Simulation summary

According to r²SCAN, a (110)-oriented surface of Sr-Ni-Sn compound SrNiSn2 (space group Cmcm) has a r2SCAN-calculated hydrogen adsorption energy ΔE_H of -0.273 eV, a *CO adsorption energy ΔE from r2SCAN of -1.36 eV and a r²SCAN adsorption energy difference ΔE_H − ΔE_CO of 1.08 eV.
At the r²SCAN level, a (100)-oriented surface of Fe6CoSi (iron cobalt silicide) (space group P4/mmm) shows a r2SCAN-calculated hydrogen adsorption energy ΔE_H of -0.82 eV, a r2SCAN-calculated nitrogen adsorption energy ΔE_N of -1.19 eV and an E_ads(H) − E_ads(N) (r2SCAN) of 0.37 eV.
At the r²SCAN level, the (110) surface of Hg2SeS (space group P-4m2) shows a r2SCAN-calculated hydrogen adsorption energy ΔE_H of 0.98 eV.
According to r²SCAN, a (010)-oriented surface of Ba2AlGe2 (barium aluminum germanide) (space group Ibam) has a r2SCAN-calculated hydrogen adsorption energy ΔE_H of -0.31 eV.
According to r²SCAN, a (110)-oriented surface of Sr2RuNbO6 (strontium ruthenium niobium oxide) (space group I4/m) (slab: large) has a r2SCAN-calculated hydrogen adsorption energy ΔE_H of -0.543 eV.
According to r²SCAN, a (115)-oriented surface of Tm-Pd-In compound TmPd15In4 (space group P4/mmm) has a r2SCAN-calculated hydrogen adsorption energy ΔE_H of -0.87 eV, a r2SCAN-calculated oxygen adsorption energy ΔE_O of 0.20 eV and an E_ads(H) − E_ads(O) (r2SCAN) of -1.07 eV.
At the r²SCAN level, the (001) surface of Cu3Au4 (space group I4/mmm) (slab: large) shows a r2SCAN-calculated hydrogen adsorption energy ΔE_H of 0.19 eV, a *OOH adsorption energy ΔE from r2SCAN of 4.359 eV and a r²SCAN adsorption energy difference ΔE_H − ΔE_OOH of -4.17 eV.
At the r²SCAN level, the (10-10) surface of Zr2GaC (space group P63/mmc) shows a r2SCAN-calculated hydrogen adsorption energy ΔE_H of -0.89 eV, a r2SCAN-calculated nitrogen adsorption energy ΔE_N of -1.82 eV and an E_ads(H) − E_ads(N) (r2SCAN) of 0.93 eV.
At the r²SCAN level, the AgCu2SbTe4(001) surface (space group I-42m) (slab: large) shows a r2SCAN-calculated hydrogen adsorption energy ΔE_H of 0.33 eV, a r2SCAN-calculated chlorine adsorption energy ΔE_Cl of -0.09 eV and an E_ads(H) − E_ads(Cl) (r2SCAN) of 0.42 eV.
At the r²SCAN level, the Y-Ni-Cu compound YNiCu (space group Pmma) shows a r2SCAN-calculated hydrogen adsorption energy ΔE_H of -0.736 eV.
According to r²SCAN, the (131) surface of CuAu4Ga (space group Cmmm) has a r2SCAN-calculated hydrogen adsorption energy ΔE_H of -0.05 eV, a r2SCAN-calculated sulfur adsorption energy ΔE_S of -0.95 eV and an E_ads(H) − E_ads(S) (r2SCAN) of 0.90 eV.
According to r²SCAN, a (111)-oriented surface of CaCu6O8 (calcium copper oxide) (space group Fm-3m) has a r2SCAN-calculated hydrogen adsorption energy ΔE_H of -1.71 eV.